{"compound": "interstitial oxygen near the interface between amorphous HfO2 and the underlying amorphous In2O3", "system": "6.9 Å from interface 1 in a-In2O3, bonded to 2 O for q = +2 and to 4 In for q = -2", "method": "HISS", "remark": "one site in one model; the glass itself may hold the carrier; its depth differs with its charge; the same calculation in HSE06 missed its lab check", "thermodynamic charge-state transition energy (0/-2) measured from the valence band top of amorphous In2O3 [eV]": 2.44}